With derived from DFT (r²SCAN), we obtain for Al2Cd4Li5S12V (Pm) an energy gap E_g of the r²SCAN calculation used as input to G₀W₀ of 1.30 eV.
With derived from DFT (r²SCAN), we obtain for lithium nitrate (LiNO3) (R-3c) an energy gap E_g of the r²SCAN calculation used as input to G₀W₀ of 3.67 eV.
With derived from DFT (r²SCAN), we obtain for AgCs2S4V (Fddd) (start: r²SCAN) an energy gap E_g of the r²SCAN calculation used as input to G₀W₀ of 1.63 eV.
Calculations on CsS4Ta (Cc) with derived from DFT (r²SCAN) yield an energy gap E_g of the r²SCAN calculation used as input to G₀W₀ of 1.46 eV.